ordered Hg₀.₄Cd₀.₄Zn₀.₂Se (I4̄m2) by the Wannier-Mott model (on r²SCAN's masses and permittivity) (remark: by the Wannier-Mott model) → S_1 exciton binding energy on the G₀W₀ band structure 0.0055 eV
Ba2CdTe3 (Pnma) by the Wannier-Mott model (on r²SCAN's masses and permittivity) (remark: by the Wannier-Mott model) → S_1 exciton binding energy on the G₀W₀ band structure 0.075 eV